Simulation summary

RhSi in #62, Hf solute, rich limits from the elemental reference phases or the onset of spontaneous vacancy formation, neglecting secondary compound phases; PBEsol on r²SCAN geometries (remark: the same calculation in r2SCAN missed its lab check; may not be converged with the cell's size; this route is in doubt); equilibrium activation energy of diffusion by Rh vacancies, from its most stable site (Rh-rich): 7.18 eV; equilibrium activation energy of diffusion by Rh vacancies, from its most stable site (Si-rich): 3.57 eV